Relaxed structures from a DFT study of the reaction H2O → OH* + H* (dissociative adsorption) on bare Cu(110)

They can include metastable forms and reference structures, such as a clean host or a free molecule. Learned potentials proposed many of the starting structures, and made any amorphous part.

A slab (Cu72H2O), relaxed in r2SCAN+rVV10 with the first 24 atoms held:
75
Lattice="10.07 0 0 0 10.6809 0 0 0 22.5" pbc="T T F"
Cu 1.259 1.78 6
Cu 3.776 1.78 6
Cu 6.294 1.78 6
Cu 8.811 1.78 6
Cu 1.259 5.34 6
Cu 3.776 5.34 6
Cu 6.294 5.34 6
Cu 8.811 5.34 6
Cu 1.259 8.901 6
Cu 3.776 8.901 6
Cu 6.294 8.901 6
Cu 8.811 8.901 6
Cu 0 0 7.259
Cu 2.518 0 7.259
Cu 5.035 0 7.259
Cu 7.552 0 7.259
Cu 0 3.56 7.259
Cu 2.518 3.56 7.259
Cu 5.035 3.56 7.259
Cu 7.552 3.56 7.259
Cu 0 7.121 7.259
Cu 2.518 7.121 7.259
Cu 5.035 7.121 7.259
Cu 7.552 7.121 7.259
Cu 1.261 1.777 8.519
Cu 3.773 1.776 8.519
Cu 6.293 1.779 8.522
Cu 8.811 1.78 8.522
Cu 1.259 5.341 8.521
Cu 3.775 5.341 8.522
Cu 6.293 5.341 8.521
Cu 8.811 5.341 8.521
Cu 1.26 8.904 8.523
Cu 3.774 8.904 8.524
Cu 6.293 8.899 8.524
Cu 8.811 8.899 8.523
Cu 2.516 3.561 9.764
Cu 5.034 3.559 9.764
Cu 7.553 3.565 9.764
Cu 10.069 3.559 9.764
Cu 0 7.119 9.767
Cu 2.516 7.12 9.763
Cu 5.035 7.118 9.767
Cu 7.551 7.119 9.769
Cu 0 10.679 9.761
Cu 2.518 10.679 9.813
Cu 5.033 10.68 9.761
Cu 7.551 10.678 9.767
Cu 1.259 1.776 11.079
Cu 3.774 1.777 11.08
Cu 6.298 1.789 11.076
Cu 8.805 1.789 11.075
Cu 1.254 5.334 11.079
Cu 3.778 5.334 11.08
Cu 6.293 5.342 11.085
Cu 8.812 5.341 11.085
Cu 1.257 8.901 11.084
Cu 3.777 8.901 11.084
Cu 6.294 8.893 11.088
Cu 8.809 8.892 11.088
Cu 5.063 0.008 12.193
Cu 7.552 0.003 12.219
Cu 10.041 0.008 12.193
Cu 2.516 3.558 12.216
Cu 5.034 3.556 12.218
Cu 7.552 3.565 12.221
Cu 10.069 3.556 12.217
Cu 0.007 7.12 12.224
Cu 2.517 7.099 12.21
Cu 5.026 7.12 12.224
Cu 7.552 7.115 12.226
Cu 2.516 0.026 12.299
H 3.276 9.319 14.233
H 1.749 9.337 14.255
O 2.52 9.927 14.271

A slab (Cu72H2O), relaxed in r2SCAN+rVV10 with the first 24 atoms held:
75
Lattice="10.07 0 0 0 10.6809 0 0 0 22.5" pbc="T T F"
Cu 1.259 1.78 6
Cu 3.776 1.78 6
Cu 6.294 1.78 6
Cu 8.811 1.78 6
Cu 1.259 5.34 6
Cu 3.776 5.34 6
Cu 6.294 5.34 6
Cu 8.811 5.34 6
Cu 1.259 8.901 6
Cu 3.776 8.901 6
Cu 6.294 8.901 6
Cu 8.811 8.901 6
Cu 0 0 7.259
Cu 2.518 0 7.259
Cu 5.035 0 7.259
Cu 7.552 0 7.259
Cu 0 3.56 7.259
Cu 2.518 3.56 7.259
Cu 5.035 3.56 7.259
Cu 7.552 3.56 7.259
Cu 0 7.121 7.259
Cu 2.518 7.121 7.259
Cu 5.035 7.121 7.259
Cu 7.552 7.121 7.259
Cu 1.259 1.78 8.522
Cu 3.778 1.779 8.52
Cu 6.293 1.78 8.524
Cu 8.809 1.78 8.52
Cu 1.26 5.341 8.517
Cu 3.775 5.342 8.524
Cu 6.293 5.339 8.524
Cu 8.811 5.342 8.523
Cu 1.258 8.9 8.516
Cu 3.776 8.899 8.522
Cu 6.293 8.901 8.525
Cu 8.81 8.898 8.522
Cu 2.52 0.003 9.763
Cu 5.033 0.001 9.768
Cu 7.551 0.001 9.767
Cu 10.067 0.003 9.763
Cu 2.519 3.555 9.762
Cu 5.034 3.559 9.769
Cu 7.553 3.56 9.769
Cu 10.065 3.555 9.762
Cu 0.002 7.121 9.783
Cu 2.515 7.12 9.787
Cu 5.037 7.119 9.766
Cu 7.549 7.119 9.767
Cu 1.257 1.778 11.084
Cu 3.776 1.78 11.086
Cu 6.292 1.781 11.09
Cu 8.809 1.78 11.086
Cu 1.256 5.334 11.058
Cu 3.772 5.34 11.088
Cu 6.293 5.336 11.084
Cu 8.813 5.339 11.088
Cu 1.257 8.907 11.065
Cu 3.775 8.901 11.084
Cu 6.292 8.905 11.081
Cu 8.81 8.901 11.084
Cu 0.005 3.562 12.218
Cu 2.51 3.561 12.218
Cu 5.03 3.561 12.225
Cu 7.554 3.56 12.223
Cu 2.538 7.134 12.241
Cu 5.044 7.121 12.214
Cu 7.542 7.122 12.217
Cu 10.045 7.131 12.235
Cu -0.001 10.677 12.217
Cu 2.515 10.677 12.217
Cu 5.033 10.679 12.222
Cu 7.551 10.679 12.222
O 1.325 6.733 14.089
H 1.338 5.778 14.257
H 1.389 7.195 14.935

A slab (Cu72H2O), relaxed in r2SCAN+rVV10 with the first 24 atoms held:
75
Lattice="10.07 0 0 0 10.6809 0 0 0 22.5" pbc="T T F"
Cu 1.259 1.78 6
Cu 3.776 1.78 6
Cu 6.294 1.78 6
Cu 8.811 1.78 6
Cu 1.259 5.34 6
Cu 3.776 5.34 6
Cu 6.294 5.34 6
Cu 8.811 5.34 6
Cu 1.259 8.901 6
Cu 3.776 8.901 6
Cu 6.294 8.901 6
Cu 8.811 8.901 6
Cu 0 0 7.259
Cu 2.518 0 7.259
Cu 5.035 0 7.259
Cu 7.552 0 7.259
Cu 0 3.56 7.259
Cu 2.518 3.56 7.259
Cu 5.035 3.56 7.259
Cu 7.552 3.56 7.259
Cu 0 7.121 7.259
Cu 2.518 7.121 7.259
Cu 5.035 7.121 7.259
Cu 7.552 7.121 7.259
Cu 1.261 1.777 8.522
Cu 3.774 1.777 8.523
Cu 6.293 1.782 8.523
Cu 8.812 1.782 8.523
Cu 1.259 5.34 8.52
Cu 3.777 5.34 8.521
Cu 6.294 5.34 8.52
Cu 8.811 5.34 8.52
Cu 1.261 8.904 8.519
Cu 3.774 8.904 8.518
Cu 6.294 8.902 8.521
Cu 8.811 8.902 8.521
Cu 0 0.002 9.759
Cu 2.518 0.002 9.811
Cu 5.035 0.002 9.76
Cu 7.553 0.003 9.766
Cu 0 3.562 9.765
Cu 2.517 3.56 9.761
Cu 5.035 3.562 9.765
Cu 7.552 3.562 9.767
Cu 0 7.122 9.762
Cu 2.517 7.12 9.762
Cu 5.035 7.122 9.762
Cu 7.553 7.116 9.762
Cu 1.257 1.78 11.082
Cu 3.778 1.78 11.083
Cu 6.296 1.788 11.086
Cu 8.809 1.788 11.086
Cu 1.256 5.347 11.076
Cu 3.779 5.347 11.076
Cu 6.293 5.34 11.082
Cu 8.812 5.34 11.081
Cu 1.26 8.904 11.077
Cu 3.775 8.904 11.075
Cu 6.299 8.891 11.073
Cu 8.807 8.891 11.073
Cu 0.007 3.563 12.22
Cu 2.518 3.581 12.206
Cu 5.026 3.561 12.222
Cu 7.552 3.568 12.224
Cu 0 7.124 12.215
Cu 2.518 7.123 12.213
Cu 5.035 7.125 12.215
Cu 7.553 7.116 12.219
Cu 5.064 10.672 12.191
Cu 7.554 10.677 12.217
Cu 10.043 10.672 12.19
Cu 2.516 10.654 12.295
H 3.225 1.438 14.173
O 2.565 0.733 14.274
H 1.726 1.209 14.361

A slab (Cu72H2O), relaxed in r2SCAN+rVV10 with the first 24 atoms held:
75
Lattice="10.07 0 0 0 10.6809 0 0 0 22.5" pbc="T T F"
Cu 1.259 1.78 6
Cu 3.776 1.78 6
Cu 6.294 1.78 6
Cu 8.811 1.78 6
Cu 1.259 5.34 6
Cu 3.776 5.34 6
Cu 6.294 5.34 6
Cu 8.811 5.34 6
Cu 1.259 8.901 6
Cu 3.776 8.901 6
Cu 6.294 8.901 6
Cu 8.811 8.901 6
Cu 0 0 7.259
Cu 2.518 0 7.259
Cu 5.035 0 7.259
Cu 7.552 0 7.259
Cu 0 3.56 7.259
Cu 2.518 3.56 7.259
Cu 5.035 3.56 7.259
Cu 7.552 3.56 7.259
Cu 0 7.121 7.259
Cu 2.518 7.121 7.259
Cu 5.035 7.121 7.259
Cu 7.552 7.121 7.259
Cu 1.259 1.773 8.511
Cu 3.777 1.776 8.513
Cu 6.294 1.781 8.521
Cu 8.81 1.776 8.513
Cu 1.259 5.343 8.516
Cu 3.776 5.343 8.514
Cu 6.293 5.34 8.522
Cu 8.811 5.343 8.513
Cu 1.259 8.906 8.52
Cu 3.776 8.903 8.511
Cu 6.294 8.9 8.518
Cu 8.811 8.903 8.51
Cu 2.526 0.002 9.799
Cu 10.06 0.002 9.799
Cu 2.526 3.558 9.757
Cu 5.034 3.561 9.758
Cu 7.552 3.561 9.758
Cu 10.061 3.558 9.757
Cu 2.52 7.121 9.775
Cu 5.032 7.121 9.763
Cu 7.554 7.121 9.763
Cu 10.066 7.121 9.775
Cu 5.037 10.679 9.76
Cu 7.55 10.679 9.76
Cu 1.258 1.785 11.035
Cu 1.258 5.322 11.046
Cu 1.258 8.912 11.028
Cu 3.776 1.769 11.071
Cu 6.293 1.788 11.071
Cu 8.811 1.768 11.071
Cu 6.293 5.34 11.073
Cu 3.771 5.351 11.075
Cu 8.815 5.352 11.075
Cu 3.769 8.898 11.071
Cu 6.293 8.894 11.065
Cu 8.817 8.898 11.07
Cu 2.52 3.553 12.195
Cu 5.032 3.563 12.204
Cu 7.554 3.563 12.204
Cu 10.066 3.554 12.195
Cu 5.026 7.12 12.202
Cu 7.56 7.12 12.202
Cu 5.045 10.679 12.195
Cu 7.542 10.678 12.194
Cu 2.55 0.017 12.315
Cu 10.036 0.015 12.315
Cu 0.03 7.116 12.269
Cu 2.486 7.116 12.268
H 1.259 7.288 13.342
O 1.258 10.517 13.729
H 1.257 9.618 14.081

A slab (Cu72H2O), relaxed in r2SCAN+rVV10 with the first 24 atoms held:
75
Lattice="10.07 0 0 0 10.6809 0 0 0 22.5" pbc="T T F"
Cu 1.259 1.78 6
Cu 3.776 1.78 6
Cu 6.294 1.78 6
Cu 8.811 1.78 6
Cu 1.259 5.34 6
Cu 3.776 5.34 6
Cu 6.294 5.34 6
Cu 8.811 5.34 6
Cu 1.259 8.901 6
Cu 3.776 8.901 6
Cu 6.294 8.901 6
Cu 8.811 8.901 6
Cu 0 0 7.259
Cu 2.518 0 7.259
Cu 5.035 0 7.259
Cu 7.552 0 7.259
Cu 0 3.56 7.259
Cu 2.518 3.56 7.259
Cu 5.035 3.56 7.259
Cu 7.552 3.56 7.259
Cu 0 7.121 7.259
Cu 2.518 7.121 7.259
Cu 5.035 7.121 7.259
Cu 7.552 7.121 7.259
Cu 1.258 1.788 8.513
Cu 3.776 1.779 8.518
Cu 6.294 1.776 8.514
Cu 8.811 1.785 8.516
Cu 1.26 5.331 8.511
Cu 3.777 5.336 8.512
Cu 6.292 5.339 8.52
Cu 8.811 5.337 8.512
Cu 1.257 8.903 8.512
Cu 3.775 8.906 8.517
Cu 6.295 8.902 8.513
Cu 8.812 8.902 8.52
Cu 2.518 0.001 9.774
Cu 5.036 0 9.776
Cu 7.552 0 9.762
Cu 10.069 0.003 9.76
Cu 2.518 3.561 9.8
Cu 5.04 3.557 9.76
Cu 7.552 3.558 9.759
Cu 10.063 3.56 9.801
Cu 2.517 7.12 9.754
Cu 5.039 7.118 9.757
Cu 7.553 7.12 9.757
Cu 10.064 7.122 9.754
Cu 1.262 1.768 11.044
Cu 1.252 5.348 11.03
Cu 3.781 8.882 11.049
Cu 3.774 1.802 11.058
Cu 6.289 1.765 11.067
Cu 8.813 1.785 11.071
Cu 3.773 5.33 11.063
Cu 6.301 5.347 11.064
Cu 8.816 5.33 11.076
Cu 1.264 8.908 11.066
Cu 6.286 8.913 11.078
Cu 8.805 8.898 11.068
Cu 7.546 0 12.203
Cu 5.05 3.571 12.193
Cu 7.543 3.556 12.195
Cu 0 7.126 12.195
Cu 2.515 7.113 12.192
Cu 5.037 7.11 12.201
Cu 7.552 7.123 12.203
Cu 0.005 10.67 12.191
Cu 4.998 0.004 12.278
Cu 2.548 3.583 12.309
Cu 10.041 3.562 12.319
Cu 2.544 10.67 12.262
H 3.76 0.104 13.345
O 1.27 3.483 13.742
H 1.287 2.625 14.181

A slab (Cu72H2O), relaxed in r2SCAN+rVV10 with the first 24 atoms held:
75
Lattice="10.07 0 0 0 10.6809 0 0 0 22.5" pbc="T T F"
Cu 1.259 1.78 6
Cu 3.776 1.78 6
Cu 6.294 1.78 6
Cu 8.811 1.78 6
Cu 1.259 5.34 6
Cu 3.776 5.34 6
Cu 6.294 5.34 6
Cu 8.811 5.34 6
Cu 1.259 8.901 6
Cu 3.776 8.901 6
Cu 6.294 8.901 6
Cu 8.811 8.901 6
Cu 0 0 7.259
Cu 2.518 0 7.259
Cu 5.035 0 7.259
Cu 7.552 0 7.259
Cu 0 3.56 7.259
Cu 2.518 3.56 7.259
Cu 5.035 3.56 7.259
Cu 7.552 3.56 7.259
Cu 0 7.121 7.259
Cu 2.518 7.121 7.259
Cu 5.035 7.121 7.259
Cu 7.552 7.121 7.259
Cu 1.258 1.78 8.515
Cu 3.776 1.779 8.513
Cu 6.294 1.78 8.515
Cu 8.811 1.774 8.523
Cu 8.811 5.335 8.518
Cu 1.262 5.351 8.516
Cu 3.776 5.355 8.518
Cu 6.29 5.351 8.516
Cu 1.259 8.895 8.514
Cu 6.293 8.895 8.514
Cu 8.811 8.896 8.52
Cu 3.776 8.894 8.55
Cu 2.511 0 9.756
Cu 5.041 0 9.756
Cu 0.001 3.556 9.756
Cu 2.51 3.566 9.751
Cu 5.042 3.566 9.751
Cu 7.551 3.556 9.756
Cu 2.517 7.13 9.819
Cu 5.035 7.13 9.819
Cu 7.554 7.115 9.761
Cu 10.068 7.115 9.761
Cu 0.003 10.673 9.763
Cu 7.549 10.673 9.763
Cu 3.776 1.795 11.037
Cu 3.776 5.325 11.043
Cu 1.259 1.768 11.072
Cu 6.293 1.768 11.072
Cu 8.811 1.783 11.07
Cu 1.258 5.334 11.07
Cu 6.294 5.334 11.07
Cu 8.811 5.323 11.066
Cu 1.255 8.882 11.074
Cu 3.776 8.899 11.127
Cu 6.296 8.882 11.074
Cu 8.811 8.902 11.071
Cu 2.509 0.022 12.233
Cu 5.042 0.021 12.232
Cu 7.553 0.003 12.203
Cu 10.069 0.003 12.203
Cu 2.516 3.54 12.198
Cu 5.036 3.54 12.198
Cu 0.002 3.551 12.21
Cu 7.55 3.552 12.21
Cu 7.565 7.106 12.196
Cu 10.057 7.106 12.196
Cu 2.473 7.074 12.339
Cu 5.079 7.074 12.339
H 3.776 9.734 12.769
O 3.776 7.006 13.757
H 3.776 6.154 14.206

A slab (Cu72H2O), relaxed in r2SCAN+rVV10 with the first 24 atoms held:
75
Lattice="10.07 0 0 0 10.6809 0 0 0 22.5" pbc="T T F"
Cu 1.259 1.78 6
Cu 3.776 1.78 6
Cu 6.294 1.78 6
Cu 8.811 1.78 6
Cu 1.259 5.34 6
Cu 3.776 5.34 6
Cu 6.294 5.34 6
Cu 8.811 5.34 6
Cu 1.259 8.901 6
Cu 3.776 8.901 6
Cu 6.294 8.901 6
Cu 8.811 8.901 6
Cu 0 0 7.259
Cu 2.518 0 7.259
Cu 5.035 0 7.259
Cu 7.552 0 7.259
Cu 0 3.56 7.259
Cu 2.518 3.56 7.259
Cu 5.035 3.56 7.259
Cu 7.552 3.56 7.259
Cu 0 7.121 7.259
Cu 2.518 7.121 7.259
Cu 5.035 7.121 7.259
Cu 7.552 7.121 7.259
Cu 1.259 1.777 8.513
Cu 3.776 1.777 8.516
Cu 6.294 1.777 8.514
Cu 8.811 1.78 8.522
Cu 1.258 5.345 8.513
Cu 3.776 5.348 8.511
Cu 6.294 5.345 8.513
Cu 8.811 5.339 8.52
Cu 1.258 8.899 8.51
Cu 3.776 8.895 8.521
Cu 6.294 8.899 8.51
Cu 8.811 8.902 8.518
Cu 2.514 0 9.775
Cu 5.038 0 9.774
Cu 0 3.56 9.757
Cu 2.509 3.562 9.755
Cu 5.044 3.562 9.755
Cu 7.552 3.559 9.757
Cu 2.508 7.12 9.799
Cu 5.044 7.119 9.799
Cu 7.555 7.123 9.759
Cu 10.067 7.123 9.759
Cu 0.002 10.679 9.763
Cu 7.55 10.68 9.763
Cu 3.777 1.799 11.044
Cu 3.776 5.334 11.032
Cu 3.776 8.89 11.028
Cu 1.263 1.769 11.074
Cu 6.29 1.769 11.075
Cu 8.811 1.781 11.073
Cu 8.811 5.332 11.068
Cu 1.259 5.351 11.068
Cu 6.294 5.351 11.069
Cu 1.265 8.903 11.071
Cu 6.287 8.902 11.071
Cu 8.811 8.907 11.066
Cu 0.009 0.001 12.202
Cu 7.544 0.001 12.202
Cu 0.002 3.559 12.203
Cu 2.514 3.566 12.194
Cu 5.038 3.567 12.194
Cu 7.551 3.558 12.204
Cu 7.563 7.121 12.194
Cu 10.06 7.12 12.194
Cu 2.549 0.006 12.269
Cu 5.004 0.005 12.268
Cu 2.483 7.104 12.314
Cu 5.069 7.103 12.314
H 3.779 10.53 13.342
O 3.776 7.282 13.728
H 3.776 8.179 14.085
